Simulation summary

HISS gives the (100) facet of SrCo2Ga2 [P4/nmm] (film 4.2 angstroms in thickness) a total magnetic moment per atom of 0.62 Bohr magnetons per atom.
HSE06 gives a substitutional Ag impurity at the Mo site in MoAl5 [R-3c] (25% Ag doping) a DOS within ~0.4 eV of E_F of 0.303 states/eV per atom.
LDA predicts that a substitutional vanadium impurity at the Mo site in W2TiMoS8 [P3m1] (on 1 of 4 sublattice sites) (remark: doubtful: it includes the strain energy of another functional's geometry) has an energy of substitution of 0.08 eV.
HSE06 predicts that a neutral Ag vacancy in Au5AgGa [P4/mmm] (28-atom cell, from the pure elements) (remark: doubtful: it includes the strain energy of another functional's geometry) has an energy of formation of 0.69 eV.
r²SCAN predicts that a neutral vacancy on the Ti sublattice in TiSi [Cmmm] (Ti-rich limit, 32-atom supercell) has an energy of formation of 1.51 eV.
LDA predicts that the (101) surface of LiBiF4 [I41/a] (9.6 Å film) (remark: doubtful: it includes the strain energy of another functional's geometry) has a surface energy γ of 1.03 J/m2.
HSE06 predicts that Fe2TlSe2 [I4/mmm] has a calculated band gap E_g of 0.00 eV.
r²SCAN+rVV10+SOC predicts that a substitutional Ge impurity at the Sb site in Y3Sb2S [P-3m1] (on 1 of 8 sublattice sites) has a DOS within ~0.4 eV of E_F of 0.248 states/eV per atom.
DD-PBE0 predicts that a substitutional Zr impurity at the In site in chalcopyrite CuInTe2 (on 1 of 10 sublattice sites) has a net spin magnetization integrated over the cell of 1 μB and a maximum site-projected spin moment of 0.030 μB.
PBEsol predicts that the (100) facet of NbCu2 [I4/mmm] (film 4.1 angstroms in thickness) has a surface energy γ of 2.34 J/m2.
PBEsol predicts that the (010) facet of ZnMoO4 [P21/c] (film 10.2 angstroms in thickness) has an ionisation energy of 7.66 eV.
BEEF-vdW gives the (100) surface of Ir3Co [Imm2] (8.1 Å film) a total magnetic moment per atom of 0.55 Bohr magnetons per atom.